{"compound": "indium orthovanadate", "space_group": "Cmcm, orthorhombic", "method": "r2SCAN+rVV10", "density [g/cm³]": 4.77, "energy above competing phases [meV/atom]": -55, "cohesive energy [eV/atom]": 5.48, "experimental value": "InVO4 (phase not stated): density 4.61 g/cm³ (crystalline phase)"}
{"compound": "KLaCd2Te2S2", "space_group": "P-3m1", "method": "r2SCAN+rVV10", "volume [Å³ per atom]": 32.0}